First-principles data

optB88-vdW//rev-vdW-DF2 gives RhCl(CO) adsorbed on Rh(211) precovered with 15.0 O per nm² (1.07 nm² cell) (remark: the same calculation in rev-vdW-DF2 missed its lab check on clean surfaces; the surface itself rearranges; the layer rearranges into a higher form than its reference, and a lower one may exist; the search may have missed a lower arrangement of the layer) an E_f [Rh(s)/CH₄(g)/H₂O(g)/HCl(g)/H₂(g) references] of 0.96 eV.
PBEsol gives the band of the N-H stretch of NH bonded to Hf and Si (one mode per cell) at the reacting site after the step N-H* + Hf(NEtMe)4 → N-Hf(NEtMe)3* + HNEtMe on Si(100)-(2×1), with one NH2 and one H on each dimer, and every NH2 on the same side of the row (1.2 nm² cell) (remark: not checked against measurements; the product may have lower forms; rough, from few k-points) an IR intensity per cell summed over both in-plane directions of 23 km/mol.
r2SCAN+rVV10 gives the etch step (*O)3SiF + HCl(g) + NH3(g) → (*O)2SiClF + *OH + NH3(g) (HCl breaking the Si-O back bond, with NH3 as the proton's relay) on amorphous SiO₂ surface bearing 4.1 OH per square nanometer (at the silicon atom that originally has one 1.58 Å Si-F bond and 1.60, 1.61 and 1.63 Å Si-O bonds, losing the 1.63 Å bond, 1.45 nm² per cell) (remark: this method missed its lab check on barriers; a higher saddle may lie on the way; one patch of a glass that a learned potential made; one site of one small amorphous model; the reference surface relaxed to a lower form; the saddle covers only a later part of the step; the surface is metastable, as it has a lower form) a transition-state energy relative to the separated reactants of -0.21 eV.
detailed balance with unit sticking on RPBE//rev-vdW-DF2 gives ScCl₃ adsorbed on the ScSi (010) face terminated by scandium and silicon (c axis shortest, b axis longest) (remark: the same calculation in rev-vdW-DF2 missed its lab check on binding energies) a log10 of the thermal desorption rate constant k_des in s⁻¹ at 200 °C of -12.1, a log10 of the thermal desorption rate constant k_des in s⁻¹ at 300 °C of -7.0 and a log10 of the thermal desorption rate constant k_des in s⁻¹ at 400 °C of -3.4.